DFT results

Na3Tl2InO6 (No. 12)
functional: DFT (r2SCAN)
electron mass (along b): 0.27 m_e
electron mass (along a): 0.27 m_e
electron mass (normal to the ab plane): 0.33 m_e

C21H15NS2 (No. 2)
functional: r2SCAN+rVV10
electron mass (at 25° from [1−10]): 3.6 m_e
electron mass (at 22° from [011]): 6.0 m_e
electron mass (at 4° from [11−1]): 18 m_e

La3NiGeS7 (No. 1)
functional: DFT (r2SCAN)
electron mass (at 2° from b): 5.9 m_e
electron mass (at 24° from [1−11]): 38 m_e

PbPdIrO6 (No. 163)
functional: DFT (r2SCAN)
electron mass (in the ab plane): 10 m_e

Mn(BF4)F (No. 15)
functional: r2SCAN+U
electron mass (at 29° from c): 0.65 m_e
electron mass (at 29° from the normal to the bc plane): 0.65 m_e
electron mass (along b): 0.69 m_e

Ni(N2H5)2(SO4)2 (No. 2)
functional: r2SCAN+U+rVV10
electron mass (at 9° from the normal to the bc plane): 35 m_e

ZnAs2 (No. 98)
functional: DFT (r2SCAN)
electron mass (in the ab plane): 0.34 m_e
electron mass (along c): 0.11 m_e
measured: ZnAs2 (monoclinic, P21/c): electron mass 0.35 m_e

RbNaPbF6 (No. 149)
functional: DFT (r2SCAN)
electron mass (in the ab plane): 1.3 m_e
electron mass (along c): 1.5 m_e